monoclinic ZrO2 in P21/c, interstitial Cl
functional: r²SCAN
chlorine Bader net charge at a total defect charge of +3: 0.72 e
chlorine Bader net charge at a total defect charge of +1: 0.07 e
chlorine Bader net charge at a total defect charge of 0: -0.53 e
chlorine Bader net charge at a total defect charge of -1: -0.68 e